amorphous In-Ga oxide (In:Ga = 1:5), Ga atom (bonded to 4 O; 3.22 Å from the defect) at an O vacancy (charge +2; the missing O was bonded to 3 Ga; nearest metals Ga at 2.2 Å, Ga at 2.6 Å, Ga at 2.9 Å, Ga at 3.1 Å and Ga at 3.1 Å)
functional: DFT (r2SCAN)
remark: not checked against measurements; a learned potential made the glass; without the cell's charged background, about 0.2 eV higher per unit of positive charge; with the core hole its sign may differ
ΔEB(Ga 1s, initial state) with respect to the pristine-film Ga average: 0.26 eV
Ga 1s binding energy shift in the initial-state approximation, relative to the same atom without the defect: 0.02 eV

gaseous Ir(allyl), name: (allyl)iridium
functional: G0W0@ωB97X-D3(BJ)//ωB97X-D3(BJ)
remark: not checked against measurements
IE of occupied level 13, numbered from the top with degenerate levels merged: 25.0 eV